DFT results

Compound  System  Functional  Remark  Initial-state O 1s binding-energy shift (relative to its element's mean in the defect-free film) [eV]  Initial-state O 1s binding-energy shift (relative to the same atom without the defect) [eV]
gallium zinc oxide (amorphous, 1 Ga per 5 Zn)  O atom (bonded to 4 Zn; 3.26 Å from the defect) at interstitial H (charge -1; as H on metal; nearest metals Zn at 1.7 Å, Zn at 1.7 Å, Ga at 2.9 Å, Zn at 3.2 Å and Zn at 3.2 Å)  DFT (r2SCAN)  not checked against measurements; a learned potential made the glass; usually not the lowest form at this charge; without the cell's charged background, about 0.2 eV higher per unit of positive charge; with the core hole its sign may differ  0.12  -0.22
amorphous Ga2O3  O atom (bonded to 3 Ga; 2.76 Å from the defect) at an O vacancy holding two H (charge +2; as one H on metal and a hydroxyl; the missing O was bonded to 3 Ga; nearest metals Ga at 1.9 Å, Ga at 2.3 Å, Ga at 2.5 Å, Ga at 2.7 Å and Ga at 2.9 Å)  DFT (r2SCAN)  not checked against measurements; a learned potential made the glass; without the cell's charged background, about 0.2 eV higher per unit of positive charge; with the core hole its sign may differ  0.48  0.01
amorphous indium gallium zinc oxide with an atomic ratio of In:Ga:Zn = 1:4:1  O atom (bonded to 2 In and 1 Ga; 3.80 Å from the defect) at interstitial H (charge +1; as a hydroxyl; nearest metals Ga at 2.3 Å, Ga at 2.4 Å, Zn at 2.5 Å, Zn at 2.6 Å and Ga at 3.1 Å)  DFT (r2SCAN)  not checked against measurements; a learned potential made the glass; without the cell's charged background, about 0.2 eV higher per unit of positive charge; with the core hole its sign may differ  -0.10  0.03
amorphous indium gallium zinc oxide with an atomic ratio of In:Ga:Zn = 2:1:3  O atom (bonded to 1 In and 3 Zn; 2.78 Å from the defect) at interstitial H (charge -1; as a hydroxyl; nearest metals Zn at 2.3 Å, Zn at 2.4 Å, Ga at 2.7 Å, Zn at 2.9 Å and Ga at 3.0 Å)  DFT (r2SCAN)  not checked against measurements; a learned potential made the glass; it may ionize in a larger cell; metals trap two of the electrons, and in HSE06 such forms are almost never as stable as charge +1; without the cell's charged background, about 0.2 eV higher per unit of positive charge; with the core hole its sign may differ  -0.20  -0.25
gallium zinc oxide (amorphous, 2 Ga per 1 Zn)  O atom (neighbours Ga at 1.80 Å (which has 4 O), Ga at 1.81 Å (4 O), Zn at 1.94 Å (4 O); 2.79 Å from the defect) at an O vacancy (charge +2; the missing O was bonded to 2 Ga and 1 Zn; nearest metals Zn at 2.2 Å, Ga at 2.7 Å, Ga at 3.3 Å, Ga at 3.5 Å and Zn at 3.5 Å)  DFT (r2SCAN)  not checked against measurements; a learned potential made the glass; without the cell's charged background, about 0.2 eV higher per unit of positive charge; with the core hole its sign may differ  0.15  0.39
amorphous In-Ga-Zn oxide (In:Ga:Zn = 3:2:1)  O atom (bonded to 3 In and 1 Zn; 3.02 Å from the defect) at an O vacancy (charge +2; the missing O was bonded to 1 In and 2 Ga; nearest metals Ga at 1.9 Å, Ga at 2.1 Å, In at 2.1 Å, In at 3.3 Å and Ga at 3.5 Å)  DFT (r2SCAN)  not checked against measurements; a learned potential made the glass; includes a lasting rearrangement of the glass; without the cell's charged background, about 0.2 eV higher per unit of positive charge; with the core hole its sign may differ  0.12  0.33
indium zinc oxide (amorphous, 2 In per 1 Zn)  O atom (bonded to 2 In and 1 Zn; 3.88 Å from the defect) at interstitial H (charge -1; as a hydroxyl; nearest metals In at 2.4 Å, In at 2.6 Å, Zn at 2.7 Å, Zn at 2.7 Å and In at 2.8 Å)  DFT (r2SCAN)  not checked against measurements; a learned potential made the glass; it may ionize in a larger cell; metals trap two of the electrons, and in HSE06 such forms are almost never as stable as charge +1; without the cell's charged background, about 0.2 eV higher per unit of positive charge; with the core hole its sign may differ  -0.31  -0.15
amorphous In-Ga oxide (In:Ga = 3:1)  O atom (bonded to 2 In and 1 Ga; 3.22 Å from the defect) at an O vacancy holding one H (charge -1; as H on metal; the missing O was bonded to 3 In and 1 Ga; nearest metals In at 2.1 Å, In at 2.2 Å, Ga at 2.5 Å, In at 2.7 Å and In at 3.6 Å)  DFT (r2SCAN)  not checked against measurements; a learned potential made the glass; it may ionize in a larger cell; metals trap two of the electrons, and in HSE06 such forms are almost never as stable as charge +1; without the cell's charged background, about 0.2 eV higher per unit of positive charge; with the core hole its sign may differ  -0.13  0.02